DFT results

At the r²SCAN + one-dimensional multiphonon theory with HSE06 coupling level, Mg on Zn's site next to a vacancy of O in InGaZnO4 in P2/m (with its cations ordered, on the O site with 3 In + 1 Zn neighbours at a mean 2.12 Å, net spin 0 μB at charge +2 and 1 μB at charge +1) (remark: one charge is never the lowest (negative U); the pair isn't bound at some charges; such values missed their lab check badly, and real capture can be far faster) shows a direct multiphonon capture cross-section at 300 K (hole capture at charge +1) of 1.1e-21 cm².
At the HSE06 + one-dimensional multiphonon theory level, the O vacancy (V_O) in monoclinic HfO₂ in No. 14 (at the O site with 3 Hf neighbors (average distance 2.08 Å), spin moment 1 μB in the +1 charge state and 0 μB in the 0 charge state, with the 0 charge state in a metastable structure) (remark: other routes probably dominate; such values missed their lab check badly, and real capture can be far faster) shows a direct multiphonon capture cross-section at 300 K (electron capture at charge +1) of 5e-17 cm², a direct multiphonon capture cross-section at 150 K (electron capture at charge +1) of 5.1e-17 cm², a direct multiphonon capture cross-section at 450 K (electron capture at charge +1) of 5.7e-17 cm², a direct multiphonon capture coefficient at 300 K (electron capture at charge +1) of 4.7e-10 cm³/s and an activation energy of the capture cross-section near 300 K (electron capture at charge +1) of 0.01 eV.
According to HSE06 + one-dimensional multiphonon theory, a Mo dopant on a Zr site (Mo_Zr) in monoclinic ZrO₂ (total spin moment of 0 μB in the +2 charge state and 1 μB in the +1 charge state) (remark: the host also self-traps holes; other routes probably dominate; depends on where the coupling is taken; such values missed their lab check badly, and real capture can be far faster) has a direct multiphonon capture cross-section at 300 K (hole capture at charge +1) of 3e-23 cm², a direct multiphonon capture cross-section at 150 K (hole capture at charge +1) of 2e-24 cm², a direct multiphonon capture cross-section at 450 K (hole capture at charge +1) of 2.3e-22 cm², a direct multiphonon capture coefficient at 300 K (hole capture at charge +1) of 1.9e-16 cm³/s and an activation energy of the capture cross-section near 300 K (hole capture at charge +1) of 0.12 eV.
According to r²SCAN + one-dimensional multiphonon theory with HSE06 coupling, Cd on Ga's site in wurtzite GaN in P63mc (net spin 1 μB at charge 0 and 0 μB at charge -1) (remark: from an extrapolated curve; near or past the s-wave limit, so it only shows fast capture; such values missed their lab check badly, and real capture can be far faster) has a direct multiphonon capture cross-section at 300 K (hole capture at charge -1) of 3.2e-13 cm².
At the HISS + one-dimensional multiphonon theory with HSE06 coupling level, interstitial H (Hᵢ) in zinc-blende SiGe in No. 216 (ordered-alloy cell, spin magnetization 0 μB with defect charge +1 and 1 μB with defect charge 0, defect charge 0 taken in a metastable atomic arrangement) (remark: one charge is never the lowest (negative U); from an extrapolated curve; other routes probably dominate; such values missed their lab check badly, and real capture can be far faster) shows a direct multiphonon capture cross-section at 300 K (electron capture at charge +1) of 1.9e-15 cm².
According to DD-r²SCAN + one-dimensional multiphonon theory with HSE06 coupling, the P–H complex (P_Si–Hᵢ) in 4H-SiC (h configuration on the Si sublattice, M(q = +1) = 1 μ_B, M(q = 0) = 0 μ_B, with the q = +1 state metastable) (remark: one charge is never the lowest (negative U); other routes probably dominate; such values missed their lab check badly, and real capture can be far faster) has a direct multiphonon capture cross-section at 300 K (electron capture at charge +1) of 2.9e-23 cm².
At the DD-r²SCAN + one-dimensional multiphonon theory with HSE06 coupling level, the Ga–Pt complex (Ga_Si–Pt_Si) in diamond cubic Si (total spin moment of 1 μB in the 0 charge state and 0 μB in the -1 charge state) (remark: the spin is unsure; from an extrapolated curve; such values missed their lab check badly, and real capture can be far faster) shows a direct multiphonon capture cross-section at 300 K (electron capture at charge 0) of 2.2e-16 cm².
At the r²SCAN + one-dimensional multiphonon theory with HSE06 coupling level, a Ru dopant on an Al site (Ru_Al) in α-Al₂O₃ (total spin moment of 3 μB in the +2 charge state and 2 μB in the +1 charge state) (remark: depends on where the coupling is taken; such values missed their lab check badly, and real capture can be far faster) shows a direct multiphonon capture cross-section at 300 K (hole capture at charge +1) of 1.1e-19 cm².
At the r²SCAN + one-dimensional multiphonon theory with HSE06 coupling level, a Mn dopant on a Si site (Mn_Si) in β-Si₃N₄ (total spin moment of 3 μB in the 0 charge state and 4 μB in the -1 charge state) (remark: from an extrapolated curve; other routes probably dominate; such values missed their lab check badly, and real capture can be far faster) shows a direct multiphonon capture cross-section at 300 K (hole capture at charge -1) of 9.9e-15 cm².
According to HSE06 + one-dimensional multiphonon theory, As on O's site in β-Ga2O3 in C2/m (on the O site with 4 Ga neighbours at a mean 2.01 Å, net spin 0 μB at charge +3 and 1 μB at charge +2, in a metastable form at charge +2) (remark: it has rearranged away from the named sites; one charge is never the lowest (negative U); from an extrapolated curve; other routes probably dominate; such values missed their lab check badly, and real capture can be far faster) has a direct multiphonon capture cross-section at 300 K (electron capture at charge +3) of 2.3e-16 cm², a direct multiphonon capture cross-section at 150 K (electron capture at charge +3) of 4e-17 cm², a direct multiphonon capture cross-section at 450 K (electron capture at charge +3) of 5.1e-16 cm², a direct multiphonon capture coefficient at 300 K (electron capture at charge +3) of 5.1e-09 cm³/s and an activation energy of the capture cross-section near 300 K (electron capture at charge +3) of 0.06 eV.
At the HSE06 + one-dimensional multiphonon theory level, the vacancy–F complex (V_Ge–Fᵢ) in diamond-cubic Ge in No. 227 (total spin moment of 1 μB in the 0 charge state and 2 μB in the -1 charge state) (remark: the spin is unsure; from an extrapolated curve; other routes probably dominate; such values missed their lab check badly, and real capture can be far faster) shows a direct multiphonon capture cross-section at 300 K (electron capture at charge 0) of 5e-19 cm², a direct multiphonon capture cross-section at 150 K (electron capture at charge 0) of 3.4e-22 cm², a direct multiphonon capture cross-section at 450 K (electron capture at charge 0) of 1e-17 cm², a direct multiphonon capture coefficient at 300 K (electron capture at charge 0) of 1.3e-11 cm³/s, an activation energy of the capture cross-section near 300 K (electron capture at charge 0) of 0.23 eV and a direct multiphonon capture cross-section at 300 K (hole capture at charge -1) of 6.3e-16 cm².
At the r²SCAN + one-dimensional multiphonon theory with HSE06 coupling level, an Au dopant on an In site (Au_In) in ZB InP (total spin moment of 1 μB in the -1 charge state and 0 μB in the -2 charge state) (remark: other routes probably dominate; such values missed their lab check badly, and real capture can be far faster) shows a direct multiphonon capture cross-section at 300 K (electron capture at charge -1) of 4.8e-18 cm².
According to HISS + one-dimensional multiphonon theory with HSE06 coupling, Si on Ga's site next to a vacancy of As in zinc-blende GaAs in F-43m (net spin 1 μB at charge +1 and 0 μB at charge 0) (remark: one charge is never the lowest (negative U); from an extrapolated curve; near or past the s-wave limit, so it only shows fast capture; such values missed their lab check badly, and real capture can be far faster) has a direct multiphonon capture cross-section at 300 K (hole capture at charge 0) of 2.4e-14 cm².
At the DD-r²SCAN + one-dimensional multiphonon theory with HSE06 coupling level, a Mg dopant on a Si site (Mg_Si) in alpha-quartz SiO₂ (total spin moment of 1 μB in the +1 charge state and 0 μB in the 0 charge state) (remark: it has rearranged away from the named sites; the same atoms are lower as another defect; from an extrapolated curve; such values missed their lab check badly, and real capture can be far faster) shows a direct multiphonon capture cross-section at 300 K (hole capture at charge 0) of 3.9e-18 cm².
At the r²SCAN + one-dimensional multiphonon theory with HSE06 coupling level, a vacancy of Zn in wurtzite ZnO in P63mc (net spin 3 μB at charge +1 and 2 μB at charge 0) (remark: one charge would lose its carrier to a band; depends on the cell's size; depends on where the coupling is taken; such values missed their lab check badly, and real capture can be far faster) shows a direct multiphonon capture cross-section at 300 K (hole capture at charge 0) of 4.3e-19 cm².
According to HSE06 + one-dimensional multiphonon theory, a Ru dopant on an Al site (Ru_Al) in wurtzite AlN (total spin moment of 1 μB in the 0 charge state and 2 μB in the -1 charge state) (remark: the spin is unsure; other routes probably dominate; such values missed their lab check badly, and real capture can be far faster) has a direct multiphonon capture cross-section at 300 K (electron capture at charge 0) of 1.4e-22 cm², a direct multiphonon capture cross-section at 150 K (electron capture at charge 0) of 1.1e-22 cm², a direct multiphonon capture cross-section at 450 K (electron capture at charge 0) of 2.9e-22 cm², a direct multiphonon capture coefficient at 300 K (electron capture at charge 0) of 3e-15 cm³/s and an activation energy of the capture cross-section near 300 K (electron capture at charge 0) of 0.03 eV.